{"formula": "orthorhombic Ga", "sg": "Cmcm, no. 63", "case": "(010) top surface, current along [100], single crystal with fully diffuse surfaces", "xc": "r2SCAN + a Boltzmann size-effect model", "remark": "the lattice has imaginary phonons at 295 K in one or more functionals", "resistivity at 295 K for a film thickness of 5 nm [micro-ohm cm]": 17.7, "resistivity at 295 K for a film thickness of 10 nm [micro-ohm cm]": 15.0, "resistivity at 295 K for a film thickness of 20 nm [micro-ohm cm]": 13.6}
{"formula": "SrAg2Ge2", "sg": "I4/mmm", "case": "(111) top surface, current in that plane and perpendicular to [1-10], single crystal with fully diffuse surfaces", "xc": "r2SCAN + a Boltzmann size-effect model", "remark": "not checked against measurements; its bulk resistivity comes from a calculation that missed its lab check", "resistivity at 295 K for a film thickness of 5 nm [micro-ohm cm]": 20.0, "resistivity at 295 K for a film thickness of 10 nm [micro-ohm cm]": 15.1, "resistivity at 295 K for a film thickness of 20 nm [micro-ohm cm]": 12.5}
{"formula": "orthorhombic Al₃Ni", "sg": "Pnma, no. 62", "case": "(101) top surface, current in that plane and perpendicular to [010], single crystal with fully diffuse surfaces", "xc": "r2SCAN + a Boltzmann size-effect model", "remark": "not checked against measurements; its bulk resistivity comes from a calculation that missed its lab check", "resistivity at 295 K for a film thickness of 5 nm [micro-ohm cm]": 30.7, "resistivity at 295 K for a film thickness of 10 nm [micro-ohm cm]": 23.5, "resistivity at 295 K for a film thickness of 20 nm [micro-ohm cm]": 19.2}
{"formula": "hexagonal Li₅Ni₃N₃", "sg": "P6̄2m, no. 189", "case": "(10-11) top surface, current in that plane and perpendicular to [-12-10], single crystal with fully diffuse surfaces", "xc": "r2SCAN + a Boltzmann size-effect model", "remark": "not checked against measurements; its bulk resistivity comes from a calculation that missed its lab check", "resistivity at 295 K for a film thickness of 5 nm [micro-ohm cm]": 478, "resistivity at 295 K for a film thickness of 10 nm [micro-ohm cm]": 252, "resistivity at 295 K for a film thickness of 20 nm [micro-ohm cm]": 140}
{"formula": "epsilon-NiIn", "sg": "P6/mmm, no. 191", "case": "averaged over orientations, single crystal with fully diffuse surfaces", "xc": "r2SCAN + spin-orbit coupling + a Boltzmann size-effect model", "remark": "not checked against measurements; its bulk resistivity comes from a calculation that missed its lab check", "resistivity at 295 K for a film thickness of 5 nm [micro-ohm cm]": 45.8, "resistivity at 295 K for a film thickness of 10 nm [micro-ohm cm]": 32.4, "resistivity at 295 K for a film thickness of 20 nm [micro-ohm cm]": 25.0, "resistivity at 295 K for a film thickness of 50 nm [micro-ohm cm]": 20.1}
{"formula": "C15 TiCr₂", "case": "averaged over orientations, single crystal with fully diffuse surfaces", "xc": "r2SCAN + a Boltzmann size-effect model", "remark": "not checked against measurements; its bulk resistivity comes from a calculation that missed its lab check", "resistivity at 295 K for a film thickness of 5 nm [micro-ohm cm]": 27.0, "resistivity at 295 K for a film thickness of 10 nm [micro-ohm cm]": 20.7, "resistivity at 295 K for a film thickness of 20 nm [micro-ohm cm]": 17.3, "resistivity at 295 K for a film thickness of 50 nm [micro-ohm cm]": 15.2}
{"formula": "LiPtGa2", "sg": "Fm-3m", "case": "averaged over orientations, single crystal with fully diffuse surfaces", "xc": "r2SCAN + a Boltzmann size-effect model", "remark": "not checked against measurements; its bulk resistivity comes from a calculation that missed its lab check", "resistivity at 295 K for a film thickness of 5 nm [micro-ohm cm]": 21.0, "resistivity at 295 K for a film thickness of 10 nm [micro-ohm cm]": 15.9, "resistivity at 295 K for a film thickness of 20 nm [micro-ohm cm]": 13.1, "resistivity at 295 K for a film thickness of 50 nm [micro-ohm cm]": 11.5}
{"formula": "FeB-type HfSi", "sg": "Pnma, no. 62", "case": "(100) top surface, current along [010], single crystal with fully diffuse surfaces", "xc": "r2SCAN + a Boltzmann size-effect model", "remark": "not checked against measurements; its bulk resistivity comes from a calculation that missed its lab check", "resistivity at 295 K for a film thickness of 5 nm [micro-ohm cm]": 44.4, "resistivity at 295 K for a film thickness of 10 nm [micro-ohm cm]": 31.7, "resistivity at 295 K for a film thickness of 20 nm [micro-ohm cm]": 24.5}